{"formula": "AuBe", "sg": "P213", "case": "(100) surface", "xc": "r²SCAN", "work function Φ [eV]": 4.75}
{"formula": "zinc-blende beryllium telluride", "xc": "AFQMC on cohesion (with the RPA's size correction)", "E_coh (AFQMC) [eV per atom]": 3.498, "relative correlation contribution to the cohesive energy [%]": 35, "measured": "cohesive energy = 661 kJ/mol (heats of formation)"}
{"formula": "K2Al2O(OH)6", "sg": "Aea2", "xc": "r²SCAN", "enthalpy of formation [eV per atom]": -1.91}
{"formula": "Zr3Te2", "sg": "I4/mmm", "xc": "r²SCAN", "shear modulus G [GPa]": 29, "elastic modulus [GPa]": 70}
{"formula": "Rb2NiO2", "sg": "I4/mmm", "xc": "r2SCAN+U", "maximum atomic magnetic moment μ_max [μ_B]": 1.35, "spontaneous magnetization [T]": 0.00, "energy advantage of parallel spin alignment over the best alternative arrangement [meV per magnetic atom]": -4}
{"formula": "AgIn3Sb2Te2", "sg": "P-4m2", "xc": "r2SCAN+rVV10", "shear modulus G [GPa]": 17, "elastic modulus [GPa]": 46}
{"formula": "Ga2SnO4", "sg": "Ama2", "xc": "r²SCAN", "shear modulus G [GPa]": 24, "elastic modulus [GPa]": 64}
{"formula": "Mg3MnO4", "sg": "I4/mmm", "case": "(100) surface", "xc": "r2SCAN+U", "surface energy [J/m2]": 0.97}
{"formula": "Sc2(SeO3)2(SeO4)", "sg": "P21/c", "case": "(100) facet", "xc": "r2SCAN+rVV10", "surface energy [J/m2]": 0.48}
{"formula": "Li2SbSe3", "sg": "P-1", "xc": "the RPA on the volume (on r2SCAN's orbitals)", "RPA equilibrium volume [Å3/atom]": 24.08}
{"formula": "Bi4Au3O12", "sg": "Im-3", "xc": "the RPA on formation and cohesion (on r2SCAN's orbitals)", "cohesive energy in the random-phase approximation [eV per atom]": 3.28, "E_f (RPA) [eV per atom]": -0.68}
{"formula": "pyrophyllite dehydroxylate (Al2Si4O11)", "xc": "r2SCAN+rVV10", "magnetization M [μ_B/atom]": 0.00}